{"compound": "bond-breaking step MoOBr3* → MoBr3* + O* on oxygen-precovered molybdenum (110), 8.0 O nm⁻²", "system": "1.12 nm² surface supercell", "method": "harmonic transition-state theory on optB88-vdW//rev-vdW-DF2", "remark": "the same calculation in rev-vdW-DF2 missed its lab check on clean surfaces' barriers; the layer rearranges into a higher form than its reference, and a lower one may exist; the barrier may be far too high, as the top wasn't joined to the reactant; no saddle, as the path falls straight to the products; may be too fast, as any rise to the separated fragments isn't counted", "log10 of the forward rate constant in s⁻¹ at 200 °C": 6.2, "log10 of the forward rate constant in s⁻¹ at 300 °C": 7.2, "log10 of the forward rate constant in s⁻¹ at 400 °C": 7.9}
{"compound": "Cp_ad → CHCHCHCHCH_ad reaction on the (10-11) face of Ru", "method": "harmonic transition-state theory on optB88-vdW//rev-vdW-DF2", "remark": "the same calculation in rev-vdW-DF2 missed its lab check on barriers", "log10 of the forward rate constant in s⁻¹ at 200 °C": 7.0, "log10 of the forward rate constant in s⁻¹ at 300 °C": 8.1, "log10 of the forward rate constant in s⁻¹ at 400 °C": 8.8, "common logarithm of the rate constant of the back reaction in s⁻¹ at 300 °C": 7.3}